DFT results

- Rb₂Te (space group P-1, #2): r²SCAN+rVV10 density 2.69 g/cc, energy relative to the most stable decomposition products 136 meV atom⁻¹, energy of cohesion 2.45 eV per atom; vs observed: Rb2Te (phase not stated): density 3.62 g/cm³ (pycnometric)